{"compound": "AlAgRuMo5", "space_group": "Pmm2", "system": "Mo_Ag (q = 0) defect, 32-atom cell", "method": "r²SCAN", "remark": "doubtful: the average over energy may be far from the value at the Fermi level itself, and can even change the other way", "density of states within about 0.4 eV of the Fermi energy [states/eV per atom]": 0.621}
{"compound": "B2 MnNi", "method": "SOGGA", "density of states within about 0.4 eV of the Fermi energy [states/eV per atom]": 0.739, "spin polarization around the Fermi energy [%]": -45.65, "highest spin magnetic moment among all atomic sites [Bohr magnetons]": 3.508}
{"compound": "Pd8Zn3P2", "space_group": "Cmmm", "method": "BEEF-vdW", "density of states within about 0.4 eV of the Fermi energy [states/eV per atom]": 0.274}
{"compound": "SnVS3Se", "space_group": "Ima2", "system": "Cl_Se defect, 25% Cl", "method": "GGA-PBEsol", "density of states within about 0.4 eV of the Fermi energy [states/eV per atom]": 0.486, "spin polarization around the Fermi energy [%]": 23.68, "M_tot per cell [Bohr magnetons]": 2.501, "highest spin magnetic moment among all atomic sites [Bohr magnetons]": 0.864}